First-principles data

| Formula | Symmetry | Case | Theory | Remark | Result |
|---|---|---|---|---|---|
| SiMe4 adsorbed on bare TiN(111), ending in Ti | - | coverage 1.08 per nm², intact | r²SCAN+rVV10 | the slab's magnetism is unchecked; the slab's magnetism is probably much exaggerated; at best metastable, as a reacted form is lower in r2SCAN+rVV10 | Q_Bader(adsorbate), net -0.67 e; ΔWF on adsorption -0.79 eV; absolute value of the Hirshfeld magnetic moment on the adsorbate 0.11 μ_B |
| crystalline ZnTe (F-43m) containing 6.25 Cl_Te impurities per hundred Te sites (1.1×10²¹ cm⁻³) | - | periodic array of neutral dopants, at the undoped r2SCAN+rVV10 lattice, no spin-orbit coupling | TASK on r²SCAN geometries | not checked against measurements | doping-induced energy shift of the bottom level of the split CB edge manifold -0.402 eV; unfolded spectral weight of the lowest component of the split conduction band minimum 83 %; change in energy on doping of the second-lowest level arising from the conduction band edge splitting 0.752 eV; CB-edge spectral weight in the 2nd-lowest split level 11 % |
| HfSiO4 | I41/amd | interstitial Co | DFT (r2SCAN) | - | cobalt Bader net charge at a total defect charge of +3 1.41 e; cobalt Bader net charge at a total defect charge of +1 0.81 e; cobalt Bader net charge at a total defect charge of 0 0.28 e; cobalt Bader net charge at a total defect charge of -1 -0.32 e; cobalt Bader net charge at a total defect charge of -3 -0.63 e |
| Pt on free-standing pristine 1L 1H-WSe₂ under +6% biaxial strain (tensile) | - | - | r²SCAN+rVV10 | this method missed its lab check | binding strength at the deepest site, measured from the isolated atom (positive if bound) 4.21 eV; ΔE_TS for atom permeation, referenced to the gas-phase atom -2.92 eV; energy at the most stable site relative to bulk Pt 1.90 eV; formation energy of the pass-through transition state, referenced to bulk Pt 3.19 eV |
| Lu-Ni-Al compound Lu₂Ni₂Al | Immm | (101) top surface, current in that plane and perpendicular to [11-1], single crystal with fully diffuse surfaces | r²SCAN + a Boltzmann size-effect model | not checked against measurements; its bulk resistivity comes from a calculation that missed its lab check | electrical resistivity as a 5 nm thin film at 295 K 71.3 micro-ohm cm; electrical resistivity as a 10 nm thin film at 295 K 55.1 micro-ohm cm; electrical resistivity as a 20 nm thin film at 295 K 46.4 micro-ohm cm |
| amorphous In-Zn oxide (In:Zn = 1:5) | - | Zn atom (bonded to 4 O; 3.65 Å from the defect) at an O vacancy holding one H (charge -1; as H on metal; the missing O was bonded to 2 In and 2 Zn; nearest metals Zn at 1.8 Å, In at 2.3 Å, In at 2.4 Å, Zn at 2.7 Å and Zn at 3.6 Å) | LAK on r²SCAN geometries | such values missed their lab check; a learned potential made the glass; it may ionize in a larger cell; metals trap two of the electrons, and in HSE06 such forms are almost never as stable as charge +1 | ⁶⁷Zn quadrupole coupling constant (C_Q) -14.6 MHz |
| monoclinic ZrO2 | P21/c | Ta on Zr's site next to a vacancy of O, charge 0, spin 1/2, on the O site with 4 Zr at a mean 2.21 Å, about C1 symmetry, nucleus: Zr with 7 O at 2.04 to 2.27 Å, 3.58 Å from the atom with the most spin | r²SCAN on HSE06 geometries | hardly checked against measurements for such a metal; the isotropic part lacks core polarization; in a test radical the isotropic part was over 25% off the all-electron value | ⁹¹Zr dipolar hyperfine term T (A∥ = a_iso + 2T) 0.43 MHz |
| splitting of SiClN(CH₃)₂* into N(CH₃)₂* + SiCl* on the mixed cobalt/silicon-terminated CoSi₂(110) surface | - | - | r²SCAN+rVV10//rev-vdW-DF2 | the same calculation in rev-vdW-DF2 missed its lab check | barrier height from the adsorbed reactant to the transition state 0.60 eV |
| C | Fd-3m | Pt on C's site, net spin 0 μB at charge +2 and 1 μB at charge +1 | hybrid DFT (HSE06) | - | (+2/+1) charge transition level above the VBM 1.17 eV; (+2/+1) charge transition level below the CBM 4.12 eV |
| clean Al(100) | - | one impact of a neutral 25 eV Ar atom, incident along the normal, aimed at a point 0.1 Å from the highest Al atom, on a line that passes 0.10 Å from Al at the top and 1.90 Å from Al 2.1 Å below the top, slab at 0 K | r²SCAN molecular dynamics | not checked against measurements; one trajectory, not a mean | count of broken slab bonds among the remaining atoms after relaxation 11; number of bonds formed in the slab between the remaining atoms after relaxation 7 |
| amorphous Ga-Zn-O with Ga:Zn = 2:1 | - | O atom (bonded to 2 Ga and 1 Zn at 1.83 to 1.95 Å), defect-free, quenched sample 4 | LAK on r²SCAN geometries | such values missed their lab check; a learned potential made the glass | ¹⁷O quadrupolar coupling constant C_Q 5.76 MHz |
| amorphous In-Ga-O with In:Ga = 3:1 | - | O atom (neighbours In at 2.13 Å (which has 6 O), In at 2.21 Å (6 O), In at 2.31 Å (6 O), In at 2.64 Å (7 O)), defect-free, quenched sample 8, 1 eV broadening, energy scale calibrated to ZnO's measured peak | r²SCAN with half a core hole | such values missed their lab check; a learned potential made the glass | E_onset (O K-edge, σ = 0.25 Mb) 531.22 eV; O K-edge absorption centroid position in the 528–548 eV window 537.90 eV; O K-edge XANES peak energy (peak 1 of 2) 533.0 eV; O K-edge absorption peak energy (2nd of 2 peaks) 537.0 eV |
| amorphous In-Ga-Zn-O (In:Ga:Zn = 2:1:1) | - | defect-free | r²SCAN ΔSCF | such values missed their lab check; a learned potential made the glass | change in the mean O 1s − In 3d binding-energy difference relative to crystalline In₂O₃, highest of 8 quenched samples 0.09 eV; 1-sigma scatter of the change in the average XPS binding energy difference O 1s − In 3d (8 quenched samples) 0.04 eV; change in the average core-level binding-energy difference O 1s minus Zn 2p from crystalline ZnO, average of 8 quenched samples -0.46 eV; shift of the mean BE(O 1s) − BE(Zn 2p) versus crystalline ZnO, minimum over 8 quenched samples -0.56 eV; change in the mean O 1s − Zn 2p binding-energy difference relative to crystalline ZnO, highest of 8 quenched samples -0.26 eV; 1-sigma scatter of the change in the average XPS binding energy difference O 1s − Zn 2p (8 quenched samples) 0.09 eV |
| C_O near the a-HfO₂/a-InGa₃Zn₂O₈ interface | - | 0.1 Å into the amorphous HfO2 from interface 1 | HISS | one site in one model; a metastable level in HSE06; the same calculation in HSE06 missed its lab check | E(-1/-2) − E_V, with E_V of amorphous InGa₃Zn₂O₈ 3.59 eV |
| BN | F-43m | C on B's site next to a vacancy of B, charge -1, spin 1/2, about Cs symmetry, nucleus: B with 4 N at 1.48 to 1.60 Å, 3.05 Å from the atom with the most spin, mean of 2 alike | hybrid DFT (HSE06) | - | e²qQ/h for ¹¹B -1.22 MHz; quadrupole asymmetry parameter 0.09; Voronoi spin population of the atom -0.002 electrons; s contribution to the site's PAW-sphere spin magnetisation -0.001 electrons; p contribution to the site's PAW-sphere spin magnetisation -0.002 electrons |
| Si₃N₄ layer on the (001) surface of silicon | - | N atom (bonded to 3 Si at 1.76 to 1.82 Å; 3.6 Å from the defect's centre; 0.3 Å into the amorphous Si3N4 from the interface) at an N vacancy with added H (charge 0; 0.3 Å into the amorphous Si3N4 from the interface) in a stack | PBEsol ΔSCF on HSE06 geometries | atoms' shifts narrowly missed their lab check; one small model of the interface; atoms move off their sites | N 1s BE shift vs. the same atom without the defect 0.00 eV; initial-state contribution to the N 1s core-level shift relative to the same atom without the defect 0.18 eV; core-hole screening contribution to the N 1s shift with respect to the same atom in the absence of the defect -0.18 eV |
| elementary step SiClOCH₃* → CH₃O* + SiCl* over silicon-terminated ZrSi₂(021) indexed with c < a < b | - | - | optB88-vdW//rev-vdW-DF2 | the same calculation in rev-vdW-DF2 missed its lab check; the barrier may be too low, as DFT didn't follow the whole path | barrier height from the adsorbed reactant to the transition state 0.57 eV |
| aqueous oxidation of the Si-H bond of SiH₂(SiH₃)-H (a cluster model of silicon) by H₂O₂ with HCl | - | 3 further explicit waters, etchant at 1 mol/L, its parts already together, one-step oxidation | PBE0-D3(BJ)/SMD//B3LYP-D4 | this method missed its lab check | free energy of activation ΔG_act (25 °C, max. rise from reactants or any prior minimum) 121.4 kJ mol⁻¹; log10 of the pseudo-first-order Eyring rate constant per bond in s⁻¹ at 25 °C and 1 mol/L preassociated etchant -8.5 |
| C11b WSi₂ with Mg substituted on W sites at the (114)[1-10] symmetric tilt grain boundary | - | substituting for W 0.6 Å from the boundary plane, one solute atom per 0.82 nm² | DFT (r2SCAN) | not checked against measurements | E_seg vs. substitutional solute in bulk WSi₂ (E_seg < 0: segregation favored) -1.41 eV |
| near-interfacial V_O defect with one N atom added, a-HfO₂ on a-Al₂O₃ | - | 0.1 Å into the amorphous Al2O3 from interface 1 | DFT (r2SCAN) | one site in one model; the defect moves or rebonds away from this site; a lower structure may be missing; includes a wider rearrangement of the stack; not checked against measurements | detachment energy of nitrogen as a free atom, with the charge state staying at +2 1.64 eV; E_b(N) at E_F = midgap of a-HfO₂ (vs. free N atom, E_b > 0 means bound) 3.75 eV |
| gaseous MgCl(OiPr) | - | name: chloro(isopropoxo)magnesium | binary-encounter-Bethe (BEB) theory on G0W0 levels//ωB97X-D3(BJ) | not checked against measurements | position of the maximum in the electron ionisation cross-section 71 eV |
| wurtzite GaN | P63mc | Fe on Ga's site next to interstitial N, charge +1, spin 5/2, about C1 symmetry, nucleus: Ga with 4 N at 1.89 to 2.09 Å, 3.48 Å from the atom with the most spin | PBEsol on HSE06 geometries | a state with opposed spins is lower; not HSE06's ground state | ⁶⁹Ga quadrupole coupling constant 62.7 MHz; Voronoi spin population of the atom 0.030 electrons |
| crystalline GaAs (F-43m) containing 6.25 Hf_Ga impurities per hundred Ga sites (1.4×10²¹ cm⁻³) | - | periodic array of neutral dopants, at the undoped r2SCAN lattice, no spin-orbit coupling | DFT (r2SCAN) | not checked against measurements | band centre of the lowest spin-minority Hf d band within the conduction band, measured from the valence band maximum 2.17 eV; bottom of the lowest Hf d level in the minority-spin channel of the conduction band, relative to the valence band maximum 1.64 eV; upper edge of the lowest minority-spin Hf d band in the conduction band, above the VBM 2.94 eV; fractional occupation of the lowest minority-spin Hf d level in the CB 0.0 %; localisation on the Hf atom of the lowest minority-spin Hf d band in the conduction band 40 % |
| amorphous In-Ga-O with In:Ga = 1:1 | - | In atom (with a share of the trapped electrons; neighbours O at 2.10, 2.18, 2.29, 2.35 and 2.39 Å; nearest metal In at 2.79 Å; 2.73 Å from the defect) at interstitial H (charge -1; as a hydroxyl; nearest metals Ga at 2.3 Å, Ga at 2.6 Å, In at 2.6 Å, Ga at 2.7 Å and In at 2.7 Å) | HSE06 on r²SCAN geometries | such values missed their lab check, which had only other elements; a learned potential made the glass; metals trap two of the electrons, and in HSE06 such forms are almost never as stable as charge +1; includes a lasting rearrangement of the glass | C_Q (e²qQ/h) of ¹¹⁵In -364 MHz; η (EFG) 0.42 |